DFT results

Task: estimate the PBEsol ΔSCF on r²SCAN+rVV10 geometries result for a surface Ru atom (bonded to 9 Ru, and to Si of the adsorbate; 1.2 Å below the adsorbate-free surface's top heavy atom) beside reacted SiI4 (split into ISi (on O and Ru) and 3 × I (on Ru)) on Ru(0001)-(2×2) with 0.25 ML of O in hcp sites (at a coverage of 0.99/nm²) (remark: its lab check passed, but had no case like this; other products may be lower).
Answer: EB(Ru 3d5/2) (EF = 0, calibrated to one experimental line) 279.76 eV and Ru 3d5/2 chemical shift referenced to the substrate's own Ru 3d5/2 line -0.24 eV

Q: What does optB88-vdW//rev-vdW-DF2 give for the CH3CNC* + O* → CH2CNC* + OH* step on the (111) surface of Rh (remark: not checked against measurements)?
A: The ΔE_rxn (species adsorbed separately) is 0.35 eV.